{"compound": "PNCl2", "space_group": "Pna21", "method": "r2SCAN+rVV10, for one domain at 0 K", "size of the longitudinal piezoelectric coefficient d along c [pC/N]": 5.7}